Compound & Space group & System & experiment & Functional & Remark & Result \\
\hline
palladium indium tin antimonide (Pd6In2SnSb) & #187 & - & - & PET-OMat-S (machine-learned potential) & - & softest optical mode frequency at q = 0 (negative if unstable) 34.21 cm-1 \\
Co7Al intermetallic & #225 & under biaxial strain of +2.25% in the (001) plane & - & AM05 & - & average DOS within approximately ±0.2 eV of the Fermi level 1.462 states/eV per atom; spin polarization near EF -54.03 %; largest local spin magnetic moment μ_spin 1.405 μB; total energy per atom referenced to zero strain 7.318 meV per atom; mean in-plane normal stress in the tension-positive convention 4.369 GPa \\
KCNS & #57 & +1% uniaxial deformation along [100] & - & HSE06@PBE & - & calculated Eg (direct) 5.250 eV \\
Mn3CoFe6Ni6 intermetallic & #107 & uniaxial strain ∥ [001]: +3%, transverse dimensions constant & - & GGA-PBEsol & - & nearest-neighbor distance averaged over all atoms 2.434 angstrom; smallest first-neighbour distance of manganese 2.437 angstrom; longest Mn–neighbour distance in the first coordination sphere 2.663 angstrom \\
VCu3 intermetallic & #194 & - & - & r2SCAN meta-GGA & not the ground state & bulk modulus K 136 GPa \\
CoInSn intermetallic & #216 & - & - & HSE06 hybrid DFT & - & calculated band gap Eg 0.00 eV \\
MgBi2O6 & P42/mnm & +3% uniaxial strain along [110], other dimensions held & - & SevenNet-l3i5 (machine-learned potential) & - & total energy per atom referenced to zero strain 8.106 meV per atom; uniaxial stress σ (positive in tension) 6.185 GPa \\
antiperovskite FeCo3N & - & - & - & GGA-PBEsol & - & volume per atom 10.0 Å^3/atom \\
SrSb4O6Br2 & #139 & under biaxial strain of +1.5% in the (001) plane, other dimensions fixed & - & HSE06+D3 & - & calculated band gap Eg 0.85 eV \\
InAlAsSb & #123 & - & - & r2SCAN meta-GGA & - & formation energy per atom -0.02 eV per atom \\
Zn2GeO4 & #122 & 2.5 GPa & Zn2GeO4 (hexagonal, R-3) at ambient pressure: refractive index 1.769 (at 589 nm, in the basal plane) & HSE06+BSE & - & index of refraction at 589 nm (excitons included) 1.919 \\
CH3F2NOS & #2 & under biaxial strain of +2% in the (100) plane, other dimensions fixed & - & r²SCAN+D3(BJ) & - & total energy per atom referenced to zero strain 0.573 meV per atom; mean in-plane normal stress in the tension-positive convention 0.380 GPa \\
NiAs-type NbS & - & -1.5% uniaxial deformation along [11-20] & - & rMGGAC & - & calculated band gap Eg 0.00 eV \\
Pd6NiBi intermetallic & #123 & -2% uniaxial deformation along [001] & - & DFT-LDA & - & average DOS within approximately ±0.2 eV of the Fermi level 1.384 states/eV per atom; spin polarization near EF -29.79 %; largest local spin magnetic moment μ_spin 0.434 μB; MAE (positive for easy axis) -0.038 meV per atom; magneto-crystalline anisotropy energy (MAE) per volume (positive values favour an easy axis) -0.417 MJ/m³; orbital magnetic moment of the most magnetic element 0.059 μB \\
RbIF6 & R-3m & - & - & HSE06 hybrid DFT & - & CBM effective mass 2.36 m₀ \\
UNi2 intermetallic & #63 & - & UNi2 (C14, P63/mmc): density 13.46 g/cm³ & GGA-PBEsol & - & calculated density 13.42 g/cm3; nearest-neighbor distance averaged over all atoms 2.539 angstrom; lattice constant a 3.670 angstrom; lattice constant b 9.332 angstrom; unit-cell edge length c 5.135 angstrom; mean radius of the first coordination shell around the nickel site 2.607 angstrom \\